Within r²SCAN+rVV10, orthorhombic silver copper sulfide (010) covered by cubic cesium lead chloride (100) is found to have an interfacial work of separation of 0.47 J/m², a shortest film–substrate distance of 2.23 angstrom and an interface dipole Δ of -1.55 eV.
Within r²SCAN+rVV10, cubic ruthenium monosilicide (100) covered by cubic RuGe(100) is found to have an interfacial work of separation of 4.63 J/m², a shortest film–substrate distance of 2.37 angstrom and an interface dipole Δ of -0.04 eV.
Within r²SCAN with HSE06 band edges, a MnPt₃ contact to O-terminated diamond(001) (remark: this method failed its lab check) is found to have an n-SBH of 1.74 eV and a p-SBH of 3.55 eV.
rhombohedral RbYS₂(101̄4) on top of rhombohedral barium titanate (112̄0) was studied in r²SCAN+rVV10 with HSE06 band edges, where its valence band offset of the film with respect to the substrate equals 2.23 eV and its conduction band offset of the film with respect to the substrate equals 1.79 eV.
the β-(AlₓGa₁₋ₓ)₂O₃ (x = 0.25)–β-AlInₓGa₁₋ₓO₃ (x = 0.25) heterointerface, strained to β-Al₀.₅Ga₁.₅O₃ (2̄01) was studied in a dielectric-dependent hybrid + SOC, where its conduction band offset of the second layer with respect to the first layer equals 0.277 eV, its calculated bandgap of the first layer equals 5.554 eV and its calculated bandgap of the second layer equals 5.802 eV.
the crystalline IrPt–a-HfSiO₄ interface was studied in DFT-r2SCAN (remark: a learned potential made the glass; this method failed its lab check), where its WF_eff equals 5.655 eV.
Within r²SCAN+rVV10 with HSE06 band edges, 1L-GeSe in contact with titanium ditelluride (remark: this method failed a lab check: a barrier's change between two contacts, against spectra) is found to have an n-SBH of 1.603 eV and a p-SBH of 0.268 eV.
Within r²SCAN+rVV10 with HSE06 band edges, orthorhombic Ca₃GeO(001) on top of cubic ScAuSn(110) is found to have a valence band offset of the film with respect to the substrate of 0.41 eV and a conduction band offset of the film with respect to the substrate of 0.86 eV.
Within r²SCAN+rVV10, P41212 TeO2(100) on C2/c Lu2SiO5(11-1) is found to have an interfacial work of separation of 1.02 J/m², a shortest film–substrate distance of 2.17 angstrom and an interface dipole Δ of 0.19 eV.
a titanium phosphide contact to 3C-SiC(001) was studied in DFT-r2SCAN, where its specific interface energy γ_i equals 2.34 J/m².
a-P₀.₉Pr₀.₁O₂.₄ on top of gallium nitride was studied in r²SCAN with hybrid band edges (remark: a learned potential made the glass; 4f levels left out), where its valence-band offset ΔE_v (barrier for holes) equals 1.154 eV.
rhombohedral CaSnF₆(011̄2) on top of cubic gallium phosphide (110) was studied in r²SCAN+rVV10 with HSE06 band edges, where its valence band offset of the film with respect to the substrate equals -5.82 eV and its conduction band offset of the film with respect to the substrate equals -0.06 eV.